Q: What does PET-OMAD-S (machine-learned potential) give for the (0001) D024 HfPd3 surface (space group P6_3/mmc, no. 194) (slab thickness = 7.0 Å)?
A: The surface energy σ is 1.73 J/m2.

Q: What does PW91 give for the (001) rock-salt lithium chloride surface (space group Fm-3m, no. 225) (slab thickness = 7.7 Å) (remark: doubtful: it includes the strain energy of another functional's geometry)?
A: The surface energy σ is 0.13 J/m2.

Q: What does vdW-DF-cx give for the (11-20) TiRh surface (space group R-3m, no. 166) (slab thickness = 10.2 Å) (remark: doubtful: it includes the strain energy of another functional's geometry)?
A: The surface energy σ is 2.21 J/m2.

Task: estimate the PET-OMat-S (machine-learned potential) result for the (0001) surface of TaMo4 (space group R-3m) (9.1 Å film).
Answer: surface energy σ 2.85 J/m2

Q: What does GGA-PBEsol give for the (010) α-cesium fluorosulfite surface (slab thickness = 12.6 Å)?
A: The surface energy σ is 0.16 J/m2.

Q: What does LDA give for the (100) surface of MoIrCuAl6 (space group I4mm) (8.0 Å film)?
A: The surface energy σ is 1.53 J/m2.

Q: What does GGA-PBEsol give for the (110) surface of Fe2CoMn (space group P4/mmm) (5.9 Å film)?
A: The surface energy σ is 2.98 J/m2.

Task: estimate the rVV10 result for the (110) surface of rock-salt TiN (space group Fm-3m) (10.5 Å film) (remark: doubtful: it includes the strain energy of another functional's geometry).
Answer: surface energy σ 2.97 J/m2

Q: What does GGA-PBE give for the (11-20) surface of ilmenite CdSnO3 (space group R-3) (5.5 Å film) (remark: doubtful: it includes the strain energy of another functional's geometry)?
A: The surface energy σ is 0.93 J/m2.

Task: estimate the GGA-PBE result for the (11-20) ZnInAlS4 surface (space group R3m, no. 160) (slab thickness = 7.9 Å).
Answer: surface energy σ 0.31 J/m2

Q: What does r2SCAN+rVV10 give for the (11-20) hexagonal zinc sulfide surface (slab thickness = 5.8 Å)?
A: The surface energy σ is 0.67 J/m2.

Task: estimate the RPBE result for the (110) chalcopyrite beryllium silicon nitride surface (slab thickness = 5.8 Å) (remark: doubtful: it includes the strain energy of another functional's geometry).
Answer: surface energy σ 2.15 J/m2

Q: What does GGA-PBE give for the (010) M'-yttrium tantalate surface (space group P2/c, no. 13) (slab thickness = 5.5 Å)?
A: The surface energy σ is 0.52 J/m2.

Task: estimate the MACE-MPA-0 (machine-learned potential) result for the (10-10) surface of CdMgO2 (space group R-3m) (5.4 Å film).
Answer: surface energy σ 1.37 J/m2

Q: What does GGA-PBE give for the (001) La2SO6 surface (space group C2/c, no. 15) (slab thickness = 11.9 Å) (remark: doubtful: it includes the strain energy of another functional's geometry)?
A: The surface energy σ is 0.83 J/m2.

Task: estimate the MACE-MPA-0+D3(BJ) (machine-learned potential) result for the (11-20) InGa2SbAs2 surface (space group P3m1, no. 156) (slab thickness = 8.6 Å).
Answer: surface energy σ 0.64 J/m2